Ta2ZrCN2 (Cm) was studied in SevenNet-l3i5 (machine-learned potential), where its formation energy per atom equals -0.90 eV per atom. Within BLYP, the indium gold oxide InAuO (Cmme) (remark: doubtful: it includes the strain energy of another functional's geometry) is found to have a formation energy per atom of -0.47 eV per atom. PbMgSeTe (R3m) was studied in AM05, where its formation energy per atom equals -0.74 eV per atom. the tin hafnium titanium oxide Sn2HfTiO6 (Pmm2) was studied in TPSS (remark: doubtful: it includes the strain energy of another functional's geometry), where its formation energy per atom equals -2.45 eV per atom. In experiments on GaP (sphalerite, F-43m), the formation enthalpy is -24.8 kcal/mol (298 K, from cell with red phosphorus, emf). Within PBEsol, GaP (P4/mmm) is found to have a formation energy per atom of 0.23 eV per atom. Within RPBE, cubic rubidium lead triiodide is found to have a formation energy per atom of -1.15 eV per atom. GaHF2 (P4/mmm) was studied in PBE, where its formation energy per atom equals -1.64 eV per atom. Within vdW-DF-cx, ordered Sn0.5Ge2.5N4 (F-43m) (remark: doubtful: it includes the strain energy of another functional's geometry) is found to have a formation energy per atom of -0.19 eV per atom.